Compound  Symmetry  Theory  Result
CuY₈Se₄S₃  R-3m  DFT-r2SCAN  nearest neighbours (Y–Cu) 2.73 Å; nearest neighbours (Y–S) 2.76 Å; nearest neighbours (Y–Se) 2.90 Å
CrCuCsCl₆  C2  r2SCAN+U+rVV10  nearest neighbours (Cu–Cl) 2.30 Å; nearest neighbours (Cr–Cl) 2.32 Å; nearest neighbours (Cs–Cl) 3.39 Å
Ca2Ir2AlSn3  Cm  DFT-r2SCAN  nearest neighbours (Ir–Al) 2.57 Å; nearest neighbours (Ir–Sn) 2.67 Å; nearest neighbours (Ca–Ir) 2.94 Å
C17H14N2O4  P-1  r2SCAN+rVV10  nearest neighbours (H–O) 1.01 Å; nearest neighbours (C–H) 1.08 Å; nearest neighbours (C–O) 1.23 Å; nearest neighbours (O–N) 1.30 Å; nearest neighbours (C–N) 1.33 Å; nearest neighbours (C–C) 1.37 Å
AlCuPdZr  P-3m1  DFT-r2SCAN  nearest neighbours (Cu–Al) 2.55 Å; nearest neighbours (Pd–Al) 2.56 Å; nearest neighbours (Zr–Cu) 2.72 Å
Bi₄CdBa₂Li₃  P-4m2  r2SCAN+rVV10  nearest neighbours (Li–Bi) 2.75 Å; nearest neighbours (Cd–Bi) 2.98 Å; nearest neighbours (Ba–Bi) 3.71 Å
SnSrSe₃  P2₁/c  r2SCAN+rVV10  nearest neighbours (Sn–Se) 2.57 Å; nearest neighbours (Sr–Se) 3.12 Å
BaCuCrSe3  P21/m  DFT-r2SCAN  nearest neighbours (Cu–Se) 2.45 Å; nearest neighbours (Cr–Se) 2.54 Å; nearest neighbours (Ba–Se) 3.27 Å
Na3LaPu2Te6  C2/m  r2SCAN+rVV10  nearest neighbours (Pu–Te) 3.15 Å; nearest neighbours (La–Te) 3.21 Å; nearest neighbours (Na–Te) 3.21 Å
Ca₅Sr₆  Immm  DFT-r2SCAN  nearest neighbours (Sr–Ca) 3.84 Å; nearest neighbours (Ca–Ca) 3.88 Å
In₃RbBr₆  P2₁/c  r2SCAN+rVV10  nearest neighbours (In–Br) 2.68 Å; nearest neighbours (Rb–Br) 3.35 Å
C₁₄H₈N₆S₂  P-1  r2SCAN+rVV10  nearest neighbours (C–H) 1.08 Å; nearest neighbours (C–N) 1.33 Å; nearest neighbours (N–S) 1.61 Å
Zn₁₁CoZr  C2/m  DFT-r2SCAN  nearest neighbours (Co–Zn) 2.47 Å; nearest neighbours (Zn–Zn) 2.49 Å; nearest neighbours (Zr–Zn) 3.00 Å
PtY  Cmcm  DFT-r2SCAN  nearest neighbours (Pt–Pt) 2.88 Å; nearest neighbours (Y–Pt) 2.89 Å
zinc telluride  Pmmn  r2SCAN+rVV10  nearest neighbours (Zn–Te) 2.60 Å
ZnY₆Te₃Se₂  C2/m  r2SCAN+rVV10  nearest neighbours (Y–Zn) 2.81 Å; nearest neighbours (Y–Se) 2.91 Å; nearest neighbours (Y–Te) 3.08 Å